Calculated properties

Q: What does binary-encounter-Bethe (BEB) theory on Hartree-Fock orbitals with an ωB97M-V threshold give for gaseous ScH(OMe)2 (name: hydridodimethoxoscandium) (remark: not checked against measurements; Hartree-Fock's electronic state may differ from DFT's)?
A: The peak total electron-impact ionisation cross-section is 12.5 Å² and the electron ionization (EI) cross-section peak energy is 80 eV.

Task: estimate the transition-state theory on rev-vdW-DF2//r2SCAN+rVV10 result for the etch step *MoOF2 + *F → MoOF3(g) (the Mo is an adatom, and takes F from the terrace) on Mo(110) at a terrace loading of 3.6 F/nm² (1.12 nm^2 surface supercell) (remark: not checked against measurements; the products lie above the transition state).
Answer: lg(k/s⁻¹) for passage over the barrier at 25 °C 5.4, lg(k/s⁻¹) for passage over the barrier at 250 °C 8.4 and lg(k/s⁻¹) for passage over the barrier at 600 °C 10.0

Q: What does PBE0-D3(BJ)/SMD//B3LYP-D4 give for splitting of Si(CH3)3–OH (a cluster mimicking low-k organosilica) at the Si–O bond by HF under aqueous conditions (microsolvated by 3 additional H2O, c(etchant) = 1 mol/L, direct path without an adduct) (remark: this method missed its lab check)?
A: The overall free-energy barrier ΔG‡ (25 °C, largest climb from the reactants or any earlier minimum) is 100.5 kJ/mol and the log10 of the Eyring rate constant per bond (s⁻¹) at 25 °C and 1 M etchant is -4.8.

Task: estimate the DD-r2SCAN result for a pair made of the hydrogen interstitial and a missing aluminum atom in wurtzite aluminium nitride (charge-state-specific ground-state geometry) (remark: the spin is unsure; not checked against measurements).
Answer: V_rel (q = 0) 3.9 Å^3, rate of change of formation energy with (001) in-plane biaxial tensile strain at charge 0 -78 meV/%, minimum ∂E_form/∂ε over orientations, uniaxial tension along [100] with lateral relaxation, charge state 0 -32 meV/% and highest slope of formation energy vs. tensile strain among defect orientations, uniaxial stress along [100], charge 0 -19 meV/%

Q: What does PBE0-D3(BJ) give for the gas-phase reaction SnH3(NEtMe) → SnH3(NHMe) + C2H4?
A: The transition-state imaginary wavenumber (magnitude) is 1124 1/cm, the d_TS(C-H), breaking bond is 1.698 angstrom, the d_TS(N-C), breaking bond is 1.553 angstrom and the d(N-H) of the forming bond in the transition state is 1.152 angstrom.

Q: What does r²SCAN give for an O atom (bonded to 3 Ga and 1 Zn at 1.94 to 2.07 Å) in amorphous In-Ga-Zn oxide (In:Ga:Zn = 1:3:2) (defect-free, quenched sample 3) (remark: such values missed their lab check; a learned potential made the glass)?
A: The electric quadrupole coupling constant C_Q of the O-17 nucleus is -1.92 MHz and the asymmetry parameter of the nuclear quadrupole interaction is 0.11.

Task: estimate the HSE06 on r2SCAN geometries result for an O atom (neighbours Zn at 1.96 Å (which has 4 O), In at 2.04 Å (5 O), In at 2.10 Å (6 O); 2.44 Å from the defect) at interstitial H (charge 0; as H on metal; nearest metals Zn at 1.7 Å, In at 2.6 Å, In at 2.7 Å, Zn at 3.0 Å and Ga at 3.0 Å) in amorphous In-Ga-Zn oxide (In:Ga:Zn = 3:1:2) (remark: a learned potential made the glass; the structure isn't a minimum in HSE06; this form is never the stable one in HSE06).
Answer: N_s↑ − N_s↓ in the atom's PAW sphere 0.007 electrons and p-orbital spin population in the atom's PAW sphere 0.077 electrons

Task: estimate the LAK on r2SCAN geometries result for an O atom (bonded to 1 Ga and 3 Zn; 3.45 Å from the defect) at interstitial H (charge -1; as a hydroxyl; nearest metals Zn at 2.5 Å, Zn at 2.7 Å, Zn at 2.8 Å, Ga at 2.9 Å and Ga at 3.0 Å) in amorphous GaZnO_x (Ga/Zn = 1/2) (remark: such values missed their lab check; a learned potential made the glass; it may ionize in a larger cell; metals trap two of the electrons, and in HSE06 such forms are almost never as stable as charge +1).
Answer: electric quadrupole coupling constant C_Q of the O-17 nucleus -2.29 MHz

Task: estimate the r2SCAN+rVV10 result for a free-standing (011) film of 6 cation layers cut from polar orthorhombic (Pca21) Hf0.5Zr0.5O2 (polar axis c, Hf and Zr in alternate planes, with 1 × (OH⁻ added on the positive face and H⁺ added on the negative face) per 37 Å² cell) (remark: not checked against measurements).
Answer: surface stress component parallel to the 5.25 Å lattice vector (positive = tensile) -0.22 N/m, surface stress in the in-plane direction orthogonal to the 5.25 Å edge of the surface cell (positive values tensile) 3.97 N/m and shear surface stress along the 5.25 Å cell edge (absolute value) 0.23 N/m

Q: What does GGA-PBEsol give for the band of the bend of OH bonded to three In (the higher in wavenumber of 2 such; one mode per cell) at the reacting site after the step O-H* + MoO2Cl2 → O-MoO2Cl* + HCl on hydroxylated (111) facet of bixbyite-structured In2O3 with 3.4 bridged OH groups/nm² (supercell cross-section 1.8 nm²) (remark: such values missed their lab check in r2SCAN+rVV10; noisy force constants; the product may have lower forms)?
A: The vibrational frequency in the harmonic approximation is 664 1/cm.

Q: What does rev-vdW-DF2 give for an antiparallel-stacked ZrSe2 bilayer in the AbC AcB configuration (biaxial strain of -4%, stacking sequence read from the bottom up, capital letters denote anions) (remark: not checked against measurements; rough, as the gap is nearly or fully closed)?
A: The electrostatic potential step Δφ across the slab (vacuum above minus below) is 22.4 mV, the rigid-layer shear mode frequency is 13.2 1/cm, the interlayer breathing mode frequency in the rigid-layer approximation is 33.2 1/cm and the interlayer electrostatic potential difference (top minus bottom, averaged over each layer's atoms) is 2.0 mV.

Task: estimate the r2SCAN+rVV10//rev-vdW-DF2 result for the reaction EtCpH* → (EtCp)* + H* on Ni-terminated δ-Ni2Si(100) (axes b < a < c) (EtCpH: 1-ethylcyclopentadiene) (remark: not checked against measurements).
Answer: reaction energy with each species adsorbed separately 0.22 eV

Task: estimate the r²SCAN result for an O atom (bonded to 1 In and 2 Ga at 1.84 to 2.18 Å) in low-density non-crystalline InGaZnO4 (mass density 4.75 g/cm³) (non-defective cell, melt-quench realization 2) (remark: such values missed their lab check; a learned potential made the glass).
Answer: electric quadrupole coupling constant C_Q of the O-17 nucleus 4.07 MHz and asymmetry parameter of the nuclear quadrupole interaction 0.73

Q: What does r²SCAN give for wurtzite AlN containing 16.7 at.% lutetium relative to total cations ((0001) layer under equibiaxial strain of -1%, one Al40Lu8N48 special quasi-random cell, domain-wall-free polarity inversion through the h-BN-like layered structure) (remark: the same calculation in r2SCAN+rVV10 missed its lab check; real films switch at far lower fields)?
A: The intrinsic coercive field from the maximum slope of the switching path, forward is 37.2 MV/cm and the E_c (intrinsic, max. path slope, backward) is 37.1 MV/cm.

Q: What does LC-ωPBE-D3(BJ)/SMD//B3LYP-D4 give for silicon–hydrogen bond cleavage by the HF2⁻ ion in water for silicon modeled as a SiH(SiH3)2-H cluster (6 additional explicit water molecules, 1 M etchant, associative mechanism) (remark: this method missed its lab check)?
A: The ΔG of the reactant complex vs. separated reactants (25 °C) is 32.1 kJ/mol, the free energy of the Si–F bond-forming transition state TS1 relative to the isolated reactants at 25 °C is 81.6 kJ/mol, the free energy ΔG of the reaction intermediate referenced to infinitely separated reactants (adduct, 25 °C) is 73.7 kJ/mol, the G_rel of the second TS (Si–H bond rupture with H transfer, 25 °C, zero at the isolated reactants) is 84.2 kJ/mol and the ΔG_PC relative to isolated reactants (T = 25 °C) is -28.5 kJ/mol.

Task: estimate the RPBE//rev-vdW-DF2 result for *HCHO → *CH2 + *O over Ru(0001) (remark: not checked against measurements).
Answer: reaction energy with each species adsorbed separately -1.02 eV